First-principles data

PBE gives Cd3ZnS2Se2 (space group Pm, No. 6) a directional harmonic mean hole mass ⟨1/m_h*⟩⁻¹ of 0.247 m0.
PBE+D3(BJ) gives a 2D sheet of Ga2SeS (two layers, turned 180°, Se over S) (remark: doubtful) an ionization energy of 6.1 eV.
PBEsol gives plumbous chloride (space group Fm-3m, No. 225) an enthalpy of formation of -1.2 eV per atom. Experiment gives PbCl2 (PbCl2 structure, Pnma) a formation enthalpy of -359.6 kJ/mol.
rev-vdW-DF2 predicts that a sheet of MoTe2 has an ionization energy of 5.1 eV.
PBEsol predicts that Zr2Sn2S4SeTe3 (space group Pm) (2 + 2 superlattice) has an enthalpy of formation of -0.7 eV per atom.
PET-OMat-S (machine-learned potential) gives MoWN2 (space group P-6m2) (2 + 2 superlattice) an atomic volume of 10 Å3/atom.
PBE predicts that Pt2BiSn (space group P-6m2) has an electronic DOS in a window of about ±0.4 eV centered on the Fermi energy of 0.434 states/eV per atom.
PBE predicts that Ni2GeAl (space group P4/mmm, No. 123) has a calculated density of 7.262 g/cc, an average nearest-neighbor distance of 2.528 Å, a cell length a of 4.046 Å, a c of 3.031 Å and a Ge–neighbour distance averaged over the 8 closest atoms of 2.528 Å.